Simulation summary

crystal; space group; functional; electrons per atom (filled shells, Tl 6s); band centre from the valence band top (filled shells, Tl 6s) [eV]; electrons per atom (filled shells, Tl 6p); band centre from the valence band top (filled shells, Tl 6p) [eV]; electrons per atom (filled shells, F 2p); band centre from the valence band top (filled shells, F 2p) [eV]
LiTl3F4; Pmn21; r2SCAN; 1.7; -2.68; 0.6; -2.76; 5.7; -2.61